Computed values

Within LC-ωPBE-D3(BJ)/SMD//B3LYP-D4, the aqueous cleavage of the Si-Si bond of SiF-Si under the dimer of a nine-atom cage cut from Si(100) and capped with H (a cluster model of silicon) by HF2⁻ (3 further explicit waters, etchant at 1 mol/L, an alternative to the lowest path found, associative path) (remark: this method missed its lab check; rough, as a constrained structure stands in for a saddle) is found to have a Gibbs energy barrier at 25 °C (largest rise from the reactants or any minimum reached first) of 92.8 kJ/mol.

the aqueous cleavage of the Si-Sb bond of SiH2(OH)-SbH2 (a cluster model of antimony-doped silicon) by F⁻ (3 further explicit waters, etchant at 1 mol/L, associative path) was studied in PBE0-D3(BJ)/SMD//B3LYP-D4 (remark: this method missed its lab check), where its Gibbs energy barrier at 25 °C (largest rise from the reactants or any minimum reached first) equals 46.7 kJ/mol and its log10 of the Eyring rate per bond in s⁻¹ (25 °C, 1 mol/L of etchant) equals 4.6.

Within PBE0-D3(BJ)/SMD//B3LYP-D4, the reaction in which HF₂⁻, accompanied by NH₄⁺, splits the Si–N bond of the silicon nitride model fragment Si(NHSiH₃)₂F-NHSiH₃ in an aqueous medium (3 extra explicit H2O, [preassociated etchant] = 1 M, associative mechanism) (remark: this method missed its lab check; ωB97M-V's Si-N barriers are far below those from measured etch rates) is found to have a Gibbs energy barrier at 25 °C (largest rise from the reactants or any minimum reached first) of 50.8 kJ/mol and a log10 of the Eyring rate per bond in s⁻¹ (25 °C, 1 mol/L of preassociated etchant) of 3.9.

Within PBE0-D3(BJ)/SMD//B3LYP-D4, SiF₃–CH₃ + H₃PO₄ (aqueous Si–C cleavage, low-k organosilicate cluster model) (microsolvated by 3 extra waters, 1 mol/L etchant, associative route) (remark: this method missed its lab check) is found to have a Gibbs energy barrier at 25 °C (largest rise from the reactants or any minimum reached first) of 154.4 kJ/mol and a log10 of the Eyring rate per bond in s⁻¹ (25 °C, 1 mol/L of etchant) of -14.3.

Within ωB97M-V/C-PCM//B3LYP-D4, the aqueous cleavage of the Si-O bond of Si(OSiH3)F2-OSiH3 (a cluster model of SiO2) by HCl (3 further explicit waters, etchant at 1 mol/L, its parts already together, a second alternative to the lowest path found, associative path) (remark: this method missed its lab check) is found to have a Gibbs energy barrier at 25 °C (largest rise from the reactants or any minimum reached first) of 99.1 kJ/mol.

Within LC-ωPBE-D3(BJ)/SMD//B3LYP-D4, OH⁻-mediated Ge–Si bond scission in the SiGe model cluster GeH₂(SiH₃)-SiH₃ in water (with 3 extra water molecules treated explicitly, 1 mol L⁻¹ etchant, direct pathway involving no adduct) (remark: this method missed its lab check; ωB97M-V's barriers for Ge and SiGe are far above those from measured etch rates) is found to have a Gibbs energy barrier at 25 °C (largest rise from the reactants or any minimum reached first) of 135.7 kJ/mol and a log10 of the Eyring rate per bond in s⁻¹ (25 °C, 1 mol/L of etchant) of -11.0.

Within ωB97M-V/SMD//B3LYP-D4, Al–N bond cleavage in Al(OH)₂(H₂O)-NHAl(OH)₂(H₂O) (a cluster model of AlN) by H₃PO₄ in aqueous solution (3 added explicit waters, c(etchant) = 1 mol/L, via initial addition of the new group to the metal) (remark: this method missed its lab check; the metal has fewer neighbors than in many solids, so may react far more easily than its film; the metal may hold too few waters; ωB97M-V's barriers on metals are below measured ones; forms with a further bridge, which can be much lower, were left out) is found to have a Gibbs energy barrier at 25 °C (largest rise from the reactants or any minimum reached first) of 54.6 kJ/mol and a log10 of the Eyring rate per bond in s⁻¹ (25 °C, 1 mol/L of etchant) of 3.2.

Within PBE0-D3(BJ)/SMD//B3LYP-D4, the aqueous oxidation of the Si-Si bond of Si(BH3⁻)(SiH3)(OH)-SiH3 (a cluster model of silicon with boron) by HO2⁻ (3 extra explicit H2O, [etchant] = 1 M, one-step oxidation, not the lowest path found) (remark: this method missed its lab check; continuum solvation is poor at so high a charge) is found to have a Gibbs energy barrier at 25 °C (largest rise from the reactants or any minimum reached first) of 57.2 kJ/mol.

the aqueous oxidation of the Si-Si bond of Si(SiH3)2F-SiH3 (a cluster model of silicon) by H2O2 (3 further explicit waters, etchant at 1 mol/L, multistep oxidation) was studied in ωB97M-V/C-PCM//B3LYP-D4 (remark: this method missed its lab check), where its Gibbs energy barrier at 25 °C (largest rise from the reactants or any minimum reached first) equals 84.1 kJ/mol and its log10 of the Eyring rate per bond in s⁻¹ (25 °C, 1 mol/L of etchant) equals -1.9.

Within LC-ωPBE-D3(BJ)/SMD//B3LYP-D4, the aqueous oxidation of the In-As bond of InCl2(H2O)-AsH2 (a cluster model of InAs) by Br2 (3 further explicit waters, etchant at 1 mol/L, one-step oxidation) (remark: this method missed its lab check; rough, as its top isn't a saddle; the metal has fewer neighbors than in many solids, so may react far more easily than its film; the metal may hold too few waters; ωB97M-V's barriers on metals are below measured ones) is found to have a Gibbs energy barrier at 25 °C (largest rise from the reactants or any minimum reached first) of 12.3 kJ/mol and a log10 of the Eyring rate per bond in s⁻¹ (25 °C, 1 mol/L of etchant) of 10.6.

the Si–O bond-breaking reaction in the etching of SiO₂ by aqueous OH⁻ with N(CH₃)₄⁺, modeled by the Si(OH)₃-OSi(OH)₃ cluster (3 extra explicit H2O, [preassociated etchant] = 1 M, associative mechanism) was studied in LC-ωPBE-D3(BJ)/SMD//B3LYP-D4 (remark: this method missed its lab check), where its Gibbs energy barrier at 25 °C (largest rise from the reactants or any minimum reached first) equals 55.7 kJ/mol and its log10 of the Eyring rate per bond in s⁻¹ (25 °C, 1 mol/L of preassociated etchant) equals 3.0.

the aqueous cleavage of the Si-Si bond of Si(OH)3-SiH3 (a cluster model of silicon) by HF (3 further explicit waters, etchant at 1 mol/L, an alternative to the lowest path found, associative path) was studied in LC-ωPBE-D3(BJ)/SMD//B3LYP-D4 (remark: this method missed its lab check), where its Gibbs energy barrier at 25 °C (largest rise from the reactants or any minimum reached first) equals 95.3 kJ/mol.

Within PBE0-D3(BJ)/SMD//B3LYP-D4, Si–H oxidation in SiH(SiH₃)₂–H (Si cluster model) by Br₂(aq) (concerted oxidation with 3 additional explicit waters, etchant concentration 1 mol L⁻¹) (remark: this method missed its lab check; rough, as its top isn't a saddle) is found to have a Gibbs energy barrier at 25 °C (largest rise from the reactants or any minimum reached first) of 36.5 kJ/mol and a log10 of the Eyring rate per bond in s⁻¹ (25 °C, 1 mol/L of etchant) of 6.4.

Within r²SCAN-D4/SMD//B3LYP-D4, the aqueous cleavage of the Ge-O bond of Ge(OH)3-OSi(OH)3 (a cluster model of SiGe's oxide) by HF with H3O⁺ (3 further explicit waters, etchant at 1 mol/L, its parts already together, associative path) (remark: this method missed its lab check) is found to have a Gibbs energy barrier at 25 °C (largest rise from the reactants or any minimum reached first) of 26.1 kJ/mol and a log10 of the Eyring rate per bond in s⁻¹ (25 °C, 1 mol/L of preassociated etchant) of 8.2.

the aqueous cleavage of the Ge-O bond of Ge(OH)3-OSiH3 (a cluster model of SiGe's oxide) by HF with H3O⁺ (3 further explicit waters, etchant at 1 mol/L, its parts already together, associative path) was studied in r²SCAN-D4/SMD//B3LYP-D4 (remark: this method missed its lab check), where its Gibbs energy barrier at 25 °C (largest rise from the reactants or any minimum reached first) equals 33.7 kJ/mol and its log10 of the Eyring rate per bond in s⁻¹ (25 °C, 1 mol/L of preassociated etchant) equals 6.9.

Within r²SCAN-D4/SMD//B3LYP-D4, the aqueous cleavage of the Si-N bond of Si(NH2)2F-NHSiH3 (a cluster model of silicon nitride) by HF (6 further explicit waters, etchant at 1 mol/L, associative path) (remark: this method missed its lab check; probably overstates the barrier, as another protonated group would leave first; ωB97M-V's Si-N barriers are far below those from measured etch rates) is found to have a Gibbs energy barrier at 25 °C (largest rise from the reactants or any minimum reached first) of 54.6 kJ/mol and a log10 of the Eyring rate per bond in s⁻¹ (25 °C, 1 mol/L of etchant) of 3.2.